* Ti/Ru(0001) (single adatom, B step, triangular microfacet): transition-state theory on RPBE with PBEsol's prefactor (remark: the same calculation in r2SCAN+rVV10 missed its lab check on barriers) rate per path of hopping on the terrace (25 °C) 4.1e+06 s⁻¹, rate per path of hopping on the terrace (100 °C) 6.6e+07 s⁻¹, rate per path of hopping on the terrace (250 °C) 1.5e+09 s⁻¹, rate per path of hopping on the terrace (400 °C) 8.8e+09 s⁻¹
* a single Zn adatom at a close-packed step of Rh(100): transition-state theory on RPBE with PBEsol's prefactor (remark: the same calculation in r2SCAN+rVV10 missed its lab check on barriers) rate per path of hopping on the terrace (25 °C) 7100 s⁻¹, rate per path of hopping on the terrace (100 °C) 410000 s⁻¹, rate per path of hopping on the terrace (250 °C) 4.2e+07 s⁻¹, rate per path of hopping on the terrace (400 °C) 5.4e+08 s⁻¹
* a single Co adatom at a B step (with a triangular microfacet) of Pd(111): transition-state theory on r²SCAN+rVV10 with PBEsol's prefactor (remark: this method missed its lab check on barriers; the adatom is metastable, as it's lower once it enters or rearranges the surface; the slab's magnetism may be an artefact; only a scale, as the barrier is under 3 kT) rate per path of hopping on the terrace (400 °C) 2.9e+11 s⁻¹
* a single Mn adatom at a B step (with a triangular microfacet) of Pt(111): transition-state theory on RPBE with PBEsol's prefactor (remark: the same calculation in r2SCAN+rVV10 missed its lab check on barriers) rate per path of hopping on the terrace (25 °C) 5e+09 s⁻¹, rate per path of hopping on the terrace (100 °C) 1.8e+10 s⁻¹, rate per path of hopping on the terrace (250 °C) 7.3e+10 s⁻¹
* single Bi adatom at a close-packed step of fcc Co(100): transition-state theory on r²SCAN+rVV10 with RPBE's prefactor (remark: this method missed its lab check on barriers) rate per path of hopping on the terrace (25 °C) 2400 s⁻¹, rate per path of hopping on the terrace (100 °C) 140000 s⁻¹, rate per path of hopping on the terrace (250 °C) 1.4e+07 s⁻¹, rate per path of hopping on the terrace (400 °C) 1.8e+08 s⁻¹
* Al/Au(111) (single adatom, B step, triangular microfacet): transition-state theory on RPBE with r²SCAN+rVV10's prefactor (remark: the same calculation in r2SCAN+rVV10 missed its lab check on barriers; the adatom is metastable, as it's lower once it enters or rearranges the surface; only a scale, as the barrier is under 3 kT) rate per path of hopping on the terrace (25 °C) 2.1e+12 s⁻¹, rate per path of hopping on the terrace (100 °C) 2.3e+12 s⁻¹, rate per path of hopping on the terrace (250 °C) 2.6e+12 s⁻¹, rate per path of hopping on the terrace (400 °C) 2.8e+12 s⁻¹
* isolated Co adatom at a close-packed step edge of Mo(110): transition-state theory on r²SCAN+rVV10 (remark: this method missed its lab check on barriers; the search for paths was incomplete; a saddle lies slightly off the traced path; functionals disagree on its spin; the slab's magnetism may be an artefact) rate per path of hopping on the terrace (25 °C) 320000 s⁻¹, rate per path of hopping on the terrace (100 °C) 7.8e+06 s⁻¹, rate per path of hopping on the terrace (250 °C) 3e+08 s⁻¹, rate per path of hopping on the terrace (400 °C) 2.2e+09 s⁻¹
* a single Mn adatom at an A step (with a square microfacet) of Cu(111): transition-state theory on r²SCAN+rVV10 (remark: this method missed its lab check on barriers; only a scale, as the barrier is under 3 kT) rate per path of hopping on the terrace (25 °C) 4.4e+11 s⁻¹, rate per path of hopping on the terrace (100 °C) 5.7e+11 s⁻¹, rate per path of hopping on the terrace (250 °C) 7.6e+11 s⁻¹, rate per path of hopping on the terrace (400 °C) 8.9e+11 s⁻¹
* single Ag adatom at an A step (with a square microfacet) of Os(0001): transition-state theory on PBEsol with r²SCAN+rVV10's prefactor (remark: the same calculation in r2SCAN+rVV10 missed its lab check on barriers; only a scale, as the barrier is under 3 kT) rate per path of hopping on the terrace (250 °C) 1.1e+11 s⁻¹, rate per path of hopping on the terrace (400 °C) 1.9e+11 s⁻¹
* a single Ni adatom at a B step (with a triangular microfacet) of Zr(0001): transition-state theory on RPBE with PBEsol's prefactor (remark: the same calculation in r2SCAN+rVV10 missed its lab check on barriers; the adatom is metastable, as it's lower once it enters or rearranges the surface; the program warned about an electronic state; the slab's magnetism may be an artefact) rate per path of hopping on the terrace (25 °C) 4.3e+09 s⁻¹, rate per path of hopping on the terrace (100 °C) 1.6e+10 s⁻¹, rate per path of hopping on the terrace (250 °C) 7.6e+10 s⁻¹
* a single Sn adatom at an A step (with a square microfacet) of Hf(0001): transition-state theory on RPBE with PBEsol's prefactor (remark: the same calculation in r2SCAN+rVV10 missed its lab check on barriers; the slab's magnetism may be an artefact) rate per path of hopping on the terrace (25 °C) 3.5e+09 s⁻¹, rate per path of hopping on the terrace (100 °C) 1.2e+10 s⁻¹, rate per path of hopping on the terrace (250 °C) 5e+10 s⁻¹
* single Sb adatom at an A step (with a square microfacet) of Al(111): transition-state theory on RPBE with r²SCAN+rVV10's prefactor (remark: the same calculation in r2SCAN+rVV10 missed its lab check on barriers) rate per path of hopping on the terrace (25 °C) 6.2e+08 s⁻¹, rate per path of hopping on the terrace (100 °C) 3.2e+09 s⁻¹, rate per path of hopping on the terrace (250 °C) 2e+10 s⁻¹, rate per path of hopping on the terrace (400 °C) 5.7e+10 s⁻¹
* a single Ir adatom at a B step (with a triangular microfacet), with Sb in every second site of its edge, of Ir(111): transition-state theory on RPBE with r²SCAN+rVV10's prefactor (remark: the same calculation in r2SCAN+rVV10 missed its lab check on barriers; the search for paths was incomplete; the adatom is metastable, as it's lower once it enters or rearranges the surface; a saddle lies slightly off the traced path; the added element's arrangement is assumed) rate per path of hopping on the terrace (100 °C) 1.1e+08 s⁻¹
* a single Ag adatom at an A step (with a square microfacet) of Zn(0001): transition-state theory on RPBE with r²SCAN+rVV10's prefactor (remark: the same calculation in r2SCAN+rVV10 missed its lab check on barriers; only a scale, as the barrier is under 3 kT) rate per path of hopping on the terrace (25 °C) 4.1e+11 s⁻¹, rate per path of hopping on the terrace (100 °C) 5.2e+11 s⁻¹, rate per path of hopping on the terrace (250 °C) 6.8e+11 s⁻¹, rate per path of hopping on the terrace (400 °C) 7.9e+11 s⁻¹
* a single Zn adatom at a close-packed step of W(110): transition-state theory on RPBE with r²SCAN+rVV10's prefactor (remark: the same calculation in r2SCAN+rVV10 missed its lab check on barriers) rate per path of hopping on the terrace (25 °C) 3.6e+08 s⁻¹, rate per path of hopping on the terrace (100 °C) 2.1e+09 s⁻¹, rate per path of hopping on the terrace (250 °C) 1.5e+10 s⁻¹, rate per path of hopping on the terrace (400 °C) 4.4e+10 s⁻¹
* a single Cu adatom at an A step (with a square microfacet) of Re(0001): transition-state theory on PBEsol with r²SCAN+rVV10's prefactor (remark: the same calculation in r2SCAN+rVV10 missed its lab check on barriers) rate per path of hopping on the terrace (25 °C) 1.7e+09 s⁻¹, rate per path of hopping on the terrace (100 °C) 7.3e+09 s⁻¹, rate per path of hopping on the terrace (250 °C) 3.8e+10 s⁻¹, rate per path of hopping on the terrace (400 °C) 9.4e+10 s⁻¹